At the DFT (PBEsol) level, a neutral Fe vacancy in FeRh2Sn [I4/mmm] (32-atom cell) shows a DOS within ~0.4 eV of EF of 0.704 states/eV per atom, a DOS spin polarization near EF of -44.18 %, a net spin magnetisation per cell of 26.7 Bohr magnetons and a maximum local spin moment of 3.183 Bohr magnetons.
According to r2SCAN+D4, Ag2GaS3 [Cc, No. 9] has a DOS within ~0.4 eV of EF of 0.507 states/eV per atom.
At the BEEF-vdW level, Zr6Pb2O [P4/mnc, No. 128] shows a DOS within ~0.4 eV of EF of 0.735 states/eV per atom.
At the r2SCAN meta-GGA level, a neutral Sr vacancy (next to 6 Cu, 1 Ga and 6 Sr) in Sr4Cu3Ga [Pmm2] (32-atom cell) shows a DOS within ~0.4 eV of EF of 0.631 states/eV per atom.
At the SG4 level, TiV2N [P4/nmm, No. 129] shows a DOS within ~0.4 eV of EF of 0.803 states/eV per atom.
According to r2SCAN+SOC, W at a substitutional site (WAg) in fcc Ag (1 in 27) (remark: doubtful) has a DOS within ~0.4 eV of EF of 0.417 states/eV per atom.
At the r2SCAN meta-GGA level, TaSb [P213, No. 198] shows a DOS within ~0.4 eV of EF of 0.648 states/eV per atom, a GH of 67.20 GPa, a Hill-averaged Young's modulus of 176.1 GPa, an elastic stiffness coefficient c11 of 249.6 GPa, an elastic stiffness coefficient c12 of 107.3 GPa and an elastic stiffness coefficient c44 of 64.68 GPa.
According to DFT (PBEsol), a substitutional N impurity at the Si site (NSi) (site 3 of 3) in Fe4TiSi3 [P4/mmm, No. 123] (1 in 12) has a DOS within ~0.4 eV of EF of 0.380 states/eV per atom.
At the DFT (PBEsol) level, Ba3MnSb2O6 [P-3] shows a DOS within ~0.4 eV of EF of 0.199 states/eV per atom, a DOS spin polarization near EF of 18.69 % and a maximum local spin moment of 3.848 Bohr magnetons.
At the HSE06 hybrid DFT level, Au6Ag2Zn3 [C2/m, No. 12] shows a DOS within ~0.4 eV of EF of 0.221 states/eV per atom.
According to DFT (PBEsol), hcp Mg [P63/mmc, No. 194] has a DOS within ~0.4 eV of EF of 0.394 states/eV per atom.
According to r2SCAN meta-GGA, a substitutional Cr impurity at the Mo site (CrMo) (next to 2 Mo, 4 Nb and 2 Ti) in TiNb2Mo5 [I4/mmm, No. 139] (5% Cr) (remark: doubtful: the k-mesh, or the interpolation on it, may be too coarse) has a DOS within ~0.4 eV of EF of 0.785 states/eV per atom.
At the r2SCAN meta-GGA level, a neutral Au antisite on the Rh site (AuRh) (11-fold site) in Ti3Rh4Au [R-3m, No. 166] (32-atom cell) shows a DOS within ~0.4 eV of EF of 0.735 states/eV per atom.
At the mBEEF level, Sr2Au4InGa3 [P-4m2] shows a DOS within ~0.4 eV of EF of 0.418 states/eV per atom.
At the DFT (PBEsol) level, Zr2TaC2N [P3m1, No. 156] shows a DOS within ~0.4 eV of EF of 0.283 states/eV per atom.
At the DFT (PBEsol) level, Mn substituting for Rh in Rh [Fm-3m] (1 in 27) shows a DOS within ~0.4 eV of EF of 1.306 states/eV per atom, a DOS spin polarization near EF of 4.67 %, a net spin magnetisation per cell of 0.891 Bohr magnetons and a maximum local spin moment of 2.636 Bohr magnetons.
At the HSE06 hybrid DFT level, Sr5Au2Ag [Fmmm] shows a DOS within ~0.4 eV of EF of 0.547 states/eV per atom.
According to DFT (PBEsol), a neutral Ba vacancy (VBa) in Ba2Au4In3Sb [P-4m2, No. 115] (30-atom cell) (remark: doubtful: it relaxed to a cell whose proportions differ from the given one's by over 8%) has a DOS within ~0.4 eV of EF of 0.509 states/eV per atom.
According to DFT (PBEsol), Co substituting for Cu in RhNiCuZn [F-43m] (1 in 8) has a DOS within ~0.4 eV of EF of 1.141 states/eV per atom, a DOS spin polarization near EF of -27.91 %, a net spin magnetisation per cell of 6.682 Bohr magnetons and a maximum local spin moment of 2.117 Bohr magnetons.
At the r2SCAN meta-GGA level, a neutral Mg vacancy (next to 7 Ag and 1 Au) in Mg3AuAg2 [P-3m1] (36-atom cell) shows a DOS within ~0.4 eV of EF of 0.269 states/eV per atom.
At the r2SCAN+rVV10 level, a neutral Ge antisite on the Pd site (GePd) in PdNiGe [P4/nmm, No. 129] (24-atom cell) shows a DOS within ~0.4 eV of EF of 0.346 states/eV per atom.
According to WC, a substitutional Pd impurity at the Al site (PdAl) in CsCl-type RuAl (1 in 16) has a DOS within ~0.4 eV of EF of 0.805 states/eV per atom.
At the DFT-LDA level, delta-WN [P-6m2, No. 187] shows a DOS within ~0.4 eV of EF of 0.520 states/eV per atom.
According to r2SCAN meta-GGA, CaCo2BP [I4mm, No. 107] has a DOS within ~0.4 eV of EF of 0.388 states/eV per atom.